Computed values

With optB88-vdW, we obtain for copper on the zinc site in MgAgZn₂Se₄ (I4̄2m) (1 in 8) a density of states within about 0.4 eV of the Fermi level of 0.539 states/eV per atom.

Calculations on Hf₃TiS₅Se₃ (Cm) with LDA yield a calculated smallest direct gap of 0.384 eV.